Calculated properties

Within SevenNet-l3i5 (machine-learned potential), NbTi3C2Si2 (Pmm2) is found to have a lowest q = 0 optical phonon frequency ν_opt (minus sign if imaginary) of 92.63 cm^-1.
Ba2ZnWO6 (I4/mmm) (on the lattice of Sr2ZnWO6) was studied in DFT (PBEsol), where its lowest q = 0 optical phonon frequency ν_opt (minus sign if imaginary) equals 99.57 cm^-1, its average electronic part of the relative permittivity equals 5.076, its long-wavelength refractive index n_∞ averaged over polarisation directions equals 2.253 and its optical anisotropy Δn (n_e − n_o) equals -0.003.
HfZr2WN4 (P2/m) was studied in PET-OMat-S (machine-learned potential), where its lowest q = 0 optical phonon frequency ν_opt (minus sign if imaginary) equals -112.7 cm^-1.
Within PET-OMat-S (machine-learned potential), BaAl5 (P6/mmm) is found to have a lowest q = 0 optical phonon frequency ν_opt (minus sign if imaginary) of 60.35 cm^-1.
Within DFT (PBEsol), Ta3Nb4 (I4/mmm) (+1.5% biaxial strain in the (110) plane, other dimensions held) is found to have a lowest q = 0 optical phonon frequency ν_opt (minus sign if imaginary) of 35.98 cm^-1.
Ba2Cu3S5 (Cmmm) (+2% biaxial strain in the (001) plane) was studied in DFT (PBEsol), where its lowest q = 0 optical phonon frequency ν_opt (minus sign if imaginary) equals 36.69 cm^-1.
Co2Pt8ZnCd (I4/mmm) was studied in DFT (r2SCAN), where its lowest q = 0 optical phonon frequency ν_opt (minus sign if imaginary) equals -73.80 cm^-1.
In2Ga3N5 (I-4m2) (at 2 GPa) was studied in DFT (r2SCAN), where its lowest q = 0 optical phonon frequency ν_opt (minus sign if imaginary) equals 86.44 cm^-1.
Within GFN1-xTB (tight binding), InGa3P2As2 (P3m1) (at 4 GPa) is found to have a lowest q = 0 optical phonon frequency ν_opt (minus sign if imaginary) of 25.09 cm^-1.
Within MACE-MPA-0 (machine-learned potential), Al4AsSb3 (R3m) is found to have a lowest q = 0 optical phonon frequency ν_opt (minus sign if imaginary) of 43.79 cm^-1.
rock salt ZrN (Fm-3m) (-0.8% biaxial strain in the (111) plane) was studied in DFT (r2SCAN), where its lowest q = 0 optical phonon frequency ν_opt (minus sign if imaginary) equals 492.5 cm^-1.
Within DFT (r2SCAN), wurtzite BP (P63mc) (+0.8% uniaxial strain along [11-20]) is found to have a lowest q = 0 optical phonon frequency ν_opt (minus sign if imaginary) of 224.0 cm^-1.